Calculations on the (010) surface of Ca2CuO3 (space group Immm) (7.6 Å film) with MACE-MPA-0 (machine-learned potential) yield a specific surface energy of 1.03 J/m2.
With PET-OMat-S (machine-learned potential), we obtain for the TaNb₂N₃(101̄0) surface (space group P6̄2m) (8.9 Å thick layer) a specific surface energy of 2.27 J/m2.
Calculations on the (11-20) surface of AlB2-type ScB2 (space group P6/mmm) (6.3 Å film) with PET-OMAD-S (machine-learned potential) yield a specific surface energy of 3.11 J/m2.
Calculations on the (100) surface of ZrTa5C6 (space group C2/m) (9.6 Å film) with PBE yield a specific surface energy of 3.40 J/m2.
Calculations on the PdNiGe₂(100) surface (space group Pmn2₁) (7.1 Å thick layer) with PBE yield a specific surface energy of 1.18 J/m2.
With PBEsol, we obtain for the (10-10) surface of TiWGe (space group P-62m) (12.1 Å film) a specific surface energy of 2.36 J/m2.
As measured, Zr (α (hcp), P63/mmc) has a mean surface energy of 1.9 J/m². With MACE-MPA-0 (machine-learned potential), we obtain for the fcc Zr(001) surface (11.2 Å thick layer) a specific surface energy of 1.35 J/m2.
With PET-MAD-S 1.6 (machine-learned potential), we obtain for the Ti₅C₂N₃(100) surface (space group C2/m) (6.7 Å thick layer) a specific surface energy of 2.16 J/m2.
With r2SCAN, we obtain for the YScPb(100) surface (space group I4/mmm) (4.5 Å thick layer) a specific surface energy of 1.17 J/m2.
With PBE+D3(BJ), we obtain for the ordered Sn₀.₅Si₀.₅O₂(010) surface (space group Cmmm) (6.4 Å thick layer) (remark: doubtful: it includes the strain energy of another functional's geometry) a specific surface energy of 1.22 J/m2.
Calculations on the VZn₃(111) surface (space group Pm3̄m) (8.7 Å thick layer) with WC (remark: doubtful: it includes the strain energy of another functional's geometry) yield a specific surface energy of 1.94 J/m2.
Calculations on the ordered Sc₀.₅In₀.₅N(110) surface (space group P4/mmm) (6.8 Å thick layer) with PBEsol yield a specific surface energy of 1.06 J/m2.